| Formula | Space group | System | Functional | Result |
|---|---|---|---|---|
| Al | Fm-3m | interstitial O at the 1/2⟨110⟩ 60° dislocation, Burgers vector 1/2⟨110⟩, line along ⟨110⟩, glide plane (111), one defect per 8.5 Å of line | DFT (PBEsol) | nearest-neighbor distance of O at the dislocation core 1.90 Å; net charge of O at the dislocation core from Löwdin population analysis -0.73 e; separation between the most favourable binding site and the centre of the dislocation core 2.0 Å; excess Voronoi volume of its most stable site in the clean dislocation core 5.5 % |
| AlSb | F-43m | O on Sb's site at the Sb core of the 90° Shockley partial, Burgers vector 1/6⟨112⟩, line along ⟨110⟩, glide plane (111), core structure: glide set, with the double-period reconstruction, one defect per 17.5 Å of line | DFT (r2SCAN) | shortest bond length of O at the dislocation core in the -1 charge state 1.86 Å; Löwdin atomic charge of O at the dislocation core (defect charge state -1) -0.82 e; distance r from the core center, most stable site, charge state -1 1.0 Å; ΔV/V (Voronoi) of its most favorable site in the clean core (q = -1) 4.7 % |